Calculated properties

| Crystal | Case | Theory | Remark | Result |
|---|---|---|---|---|
| a-InGaZnO (In:Ga:Zn = 1:1:4) | O atom (bonded to 2 In and 2 Zn; 3.28 Å from the defect) at an O vacancy (charge 0; the missing O was bonded to 2 In and 2 Zn; nearest metals In at 1.5 Å, Zn at 1.8 Å, Zn at 2.2 Å, Ga at 3.0 Å and In at 3.1 Å) | DFT-r2SCAN | such values missed their lab check; a learned potential made the glass | quadrupole coupling C_Q of ¹⁷O 2.90 MHz; field-gradient asymmetry η 0.54 |
| monoclinic HfO2 | vacancy-N pair (VO–NO), 4-fold Hf-coordinated O site (mean distance 2.20 Å) and 3-fold Hf-coordinated O site (mean distance 2.08 Å), total magnetic moment 1 μB for q = +2 and 0 μB for q = +1, metastable configuration for q = +2 | r²SCAN + one-dimensional multiphonon theory with HSE06 coupling | one charge is never the lowest (negative U); the host also self-traps holes; from an extrapolated curve; such values missed their lab check badly, and real capture can be far faster | direct multiphonon capture cross-section at 300 K (hole capture at charge +1) 1.6e-20 cm² |